Q: What does transition-state theory on HSE06-D3(BJ)//r2SCAN+rVV10 with a ωB97M-V cluster correction give for the reaction O-AlMe2* + H2 → O-AlHMe* + CH4 (co-reactant's ligand exchange; following O-H* + AlMe3 → O-AlMe2* + CH4; the grafted Al is bonded to one O and one OH of the surface) on α-cristobalite SiO2(101) with 4.9 single silanols per nm² (1.63 nm² cell) (remark: r2SCAN+rVV10 missed its lab check on barriers)?
A: The log10 of the reaction rate per free site (s⁻¹) from the gas phase at 1 Torr and 100 °C is -20.5, the log10 of the reaction rate per free site (s⁻¹) from the gas phase at 1 Torr and 200 °C is -15.1, the log10 of the reaction rate per free site (s⁻¹) from the gas phase at 1 Torr and 300 °C is -11.6 and the log10 of the reaction rate per free site (s⁻¹) from the gas phase at 1 Torr and 400 °C is -9.2.

Q: What does transition-state theory on HSE06-D3(BJ)//r2SCAN+rVV10 give for the reaction B(CH3)3(g) → B(CH3)2* + CH3* (dissociative adsorption; the two halves go to the two atoms of one dimer) at whichever two nearby dimer atoms give the lowest path (bare Ge and bare Ge) on clean germanium (001) surface with a 2×1 reconstruction (2.56 nm² surface cell) (remark: r2SCAN+rVV10 missed its lab check on barriers)?
A: The log10 of the reaction rate per free site in s⁻¹ from the gas at 1 Torr and 300 °C is -0.4, the log10 of the reaction rate per free site in s⁻¹ from the gas at 1 Torr and 400 °C is -0.3, the log10 of the reaction rate per free site in s⁻¹ from the gas at 1 Torr and 500 °C is -0.2, the log10 k_ads→TS (k in s⁻¹) at 300 °C is 7.1, the log10 k_ads→TS (k in s⁻¹) at 400 °C is 7.8 and the log10 k_ads→TS (k in s⁻¹) at 500 °C is 8.4.

Task: estimate the transition-state theory on rev-vdW-DF2//r2SCAN+rVV10 result for the ligand transfer Cl* + Zn(CH3)2 → CH3* + ZnCl(CH3), which hands CH3 to a top Hf atom (originally bonded to 4 O and 3 Cl) on Cl-covered monoclinic HfO2(-111), 9.2 Cl atoms/nm² (1.31 nm² surface cell) (remark: r2SCAN+rVV10 missed its lab check on barriers; includes the strain of a crowded layer; the products lie above the transition state).
Answer: log10 of the reaction rate per free site (s⁻¹) from the gas at 1 Torr and 150 °C -8.8, log10 of the reaction rate per free site (s⁻¹) from the gas at 1 Torr and 250 °C -7.0, log10 of the reaction rate per free site (s⁻¹) from the gas at 1 Torr and 350 °C -5.7, log10 k_ads→TS (s⁻¹) at 150 °C, adsorbed state as reactant -0.9, log10 k_ads→TS (s⁻¹) at 250 °C, adsorbed state as reactant 1.4 and log10 k_ads→TS (s⁻¹) at 350 °C, adsorbed state as reactant 3.0

Q: What does transition-state theory on HSE06-D3(BJ)//r2SCAN+rVV10 give for the reaction CBr4(g) → CBr3* + Br* (dissociative adsorption; CBr3 goes to the In atom and Br to the As atom) at two bonded surface atoms (bare In and bare As) on adsorbate-free InAs(110) (1.57 nm² surface cell) (remark: r2SCAN+rVV10 missed its lab check on barriers; its electronic state is in doubt; other bonds change too; the saddle may be that of another motion)?
A: The log10 of the reaction rate per free site in s⁻¹ from the gas at 1 Torr and 400 °C is 2.6, the log10 of the reaction rate per free site in s⁻¹ from the gas at 1 Torr and 550 °C is 2.5 and the log10 of the reaction rate per free site in s⁻¹ from the gas at 1 Torr and 700 °C is 2.5.